crystal  symmetry  case  method  remark  γ_surf [J/m²]
(11-20)-oriented AlB3N4 surface  R3m  6.7 Å film  r2SCAN+D4  doubtful: it includes the strain energy of another functional's geometry  1.73
(100)-oriented AgCu surface  P4/nmm  8.5 Å film  vdW-DF-C09  doubtful: it includes the strain energy of another functional's geometry  1.81